First-principles data

CuIn2WO4 (P21/c); r2SCAN meta-GGA; ρ_calc: 7.84 g/cm^3; energy above the convex hull of competing phases: 196 meV/atom; cohesion energy: 4.89 eV per atom; total density of states (TDOS) at EF: 0.21 per eV per atom
monoclinic Ag4RuO5 (No. 15); r2SCAN meta-GGA; cell volume per atom: 14.0 Å^3/atom
orthorhombic Y5B (No. 63); r2SCAN meta-GGA; cell volume per atom: 28.5 Å^3/atom
tetragonal Mo9Ge (No. 115); r2SCAN meta-GGA; net magnetic moment μ: 0.00 μB per atom
monoclinic Li2FeO3 (No. 12); r²SCANh; cell volume per atom: 8.5 Å^3/atom
orthorhombic MgMoO (No. 46); r2SCAN meta-GGA; cell volume per atom: 13.6 Å^3/atom
Y2MgO4 (P4/mmm); r2SCAN meta-GGA; net magnetic moment μ: 0.00 μB per atom
monoclinic MnSi2P4 (No. 8); DFT (PBEsol); formation enthalpy: -0.28 eV per atom
monoclinic CoZn (No. 11); r2SCAN meta-GGA; ρ_calc: 8.48 g/cm^3; cohesion energy: 3.09 eV per atom; total density of states (TDOS) at EF: 0.494 per eV per atom
monoclinic Mn2MoN3 (No. 8); r2SCAN meta-GGA; bulk elastic modulus: 126 GPa
triclinic Cu2AgP2 (No. 2); r²SCAN+rVV10; ρ_calc: 6.33 g/cm^3; energy above the convex hull of competing phases: 176 meV/atom; cohesion energy: 3.64 eV per atom; total density of states (TDOS) at EF: 0.31 per eV per atom
cubic TiV3Ru8SnGe3 (No. 221), double counting: fixed, bands: r2scan, kelvin: 600; r²SCAN+DMFT at 600 K with a fixed double counting; magnetic-ion character at the poorer band edge in DMFT, set to 0 if gapless or if a wide band determines the gap: 0.00 %
rhombohedral Sr5VSb4 (No. 146); r2SCAN meta-GGA; ρ_calc: 4.85 g/cm^3; energy above the convex hull of competing phases: 61 meV/atom; cohesion energy: 3.45 eV per atom
monoclinic BaPdAl2O5 (No. 7); r2SCAN meta-GGA; net magnetic moment μ: 0.00 μB per atom
orthorhombic ZnSc2CrO6 (No. 73); r²SCAN+U; cell volume per atom: 11.0 Å^3/atom
monoclinic CaYNiF7 (No. 4); r²SCAN+U; formation enthalpy: -3.73 eV per atom